First-principles data

Compound  Symmetry  System  Theory  Remark  Result
organosilicate glass (SiCOH) with CH3/Si = 1/3 (Si₃₀C₁₀O₅₅H₃₀ model)  -  reaction Si-CH3 + H2 → Si-H + CH4 of one molecule with one Si-CH3 bond, attack at the Si of one SiO3C1 unit, 1.84 Å bond taken as typical, leaving C attached to 3 H and 1 Si at 111°, 111° and 111° to this bond  r2SCAN on r2SCAN+rVV10 geometries  barely checked against measurements; the glass is a bond-switching model; other bonds change too; probably about 0.2 eV too low, to judge by coupled cluster on molecules  transition-state energy (relative to the free gas and the empty glass) 3.01 eV; activation barrier (from the molecule's lowest state beside the bond) 2.98 eV
low-density non-crystalline InGaZnO₄ (mass density 4.75 g/cm³)  -  O atom (bonded to 2 In and 1 Zn; 3.55 Å from the defect) at an O vacancy holding two H (charge 0; as two H on metals; the missing O was bonded to 2 In and 1 Zn; nearest metals In at 2.1 Å, In at 2.5 Å, Zn at 2.5 Å, Zn at 2.6 Å and Zn at 3.7 Å)  r2SCAN meta-GGA  not checked against measurements; a learned potential made the glass; with the core hole its sign may differ  initial-state O 1s binding-energy shift (relative to its element's mean in the defect-free film) -0.24 eV; initial-state O 1s binding-energy shift (relative to the same atom without the defect) 0.04 eV
ferroelectric LiTaO3  R3c  interstitial Mo  HSE06 hybrid DFT  a lower state may be missing; less sure for a partly filled d or f shell; the host's gap is unsure; the guest may have taken a host atom's site; this method missed its lab check  transition level above valence band (+2/0) 4.56 eV; transition level below conduction band (+2/0) 0.92 eV
a-In–Ga–Zn–O with cation ratio In:Ga:Zn = 1:2:1  -  O vacancy (charge +1; the missing O was bonded to 2 Ga and 1 Zn; nearest metals Ga at 1.9 Å, Zn at 1.9 Å, Ga at 1.9 Å, Ga at 3.1 Å and Ga at 3.3 Å)  HSE06 on r2SCAN geometries  not checked against measurements; a learned potential made the glass; the structure isn't a minimum in HSE06; this form is never the stable one in HSE06  standard deviation of the whole ESR pattern from In, Ga and H hyperfine splittings 39.2 mT; standard deviation of the whole ESR pattern from In, Ga and H hyperfine splittings (without the nucleus that adds most) 19.5 mT; participation ratio of the spin (as a share of a cell of about 170 atoms) 0.060